According to r²SCAN, the neutral Mg self-interstitial in Mg₃Y₃PtCuZn (#143) (27-atom supercell) has a maximum change in position of a host atom of 1.599 angstrom.
According to r²SCAN, a neutral H interstitial defect in ordered Mg₀.₂₅Cd₀.₆₂₅Zn₀.₁₂₅S (#8) (32-atom supercell) has a maximum change in position of a host atom of 0.474 angstrom.
According to r²SCAN, a neutral Si interstitial in Zr3TiWSi3 (P-6c2) (32-atom cell) has a maximum change in position of a host atom of 0.135 angstrom.
At the r²SCAN level, the neutral Co self-interstitial in HfCoAl₂ (#123) (32-atom supercell) shows a maximum change in position of a host atom of 0.646 angstrom.